Calculations on Li2PbUBr8 (No. 2) with r2SCAN+U yield an effective density of valence states at 300 K of 4.4e+19 per cm³, a distance to the next valence band of its spin of 0.11 eV and a distance to the valence top of the other spin of 0.21 eV.
With r2SCAN + SOC, we obtain for Cd(SH)I (No. 31) a r2SCAN gap with the coupling of 1.72 eV.